a tunnelling model on HSE06 (VASP, unrelaxed) gives In_Si at the a-Ti0.50Si0.50/Si contact (plane 1, site 1, 4 Si neighbours, wide sample 4) a log10(ρc [Ω·cm²]) of -8.14.